Calculated properties

## Ba3In2O6 (#139), uniaxially strained by +2% along [110]
r2SCAN results
static relative permittivity: 24.3

## cubic perovskite CsYbCl3, uniaxially strained by +2.4% along [110]
BLYP+D3(BJ) results
remark: doubtful
static relative permittivity: 9.9

## SrSiF (#166)
SOGGA11 results
remark: doubtful: it relaxed to a cell whose proportions differ from the given one's by over 8%
static relative permittivity: 14.7

## half-Heusler NbIrGe (F-43m)
PBEsol results
remark: doubtful
static relative permittivity: 30.3

## Cs2LaLuS4 (#164)
r2SCAN results
static relative permittivity: 12.2

## NaLi2BrI2 (I4/mmm), at 3 GPa
r²SCAN+D3(BJ) results
static relative permittivity: 9.1

## CaMg3Se4 (Cm), at 3 GPa
r2SCAN results
static relative permittivity: 9.9

## KScTe2 (P63/mmc), on the lattice of RbScTe2
PBEsol results
remark: doubtful
static relative permittivity: 17.8

## YTaN2O (#26)
PBEsol results
static relative permittivity: 42.9

## Sr4N2HBr (#166)
r2SCAN results
static relative permittivity: 15.9

## LaLuCu2O2Se2 (#99)
PBEsol results
remark: doubtful
static relative permittivity: 21.2

## Ba4Se3Te (#139), uniaxially strained by +0.5% along [110]
PBEsol results
static relative permittivity: 14.6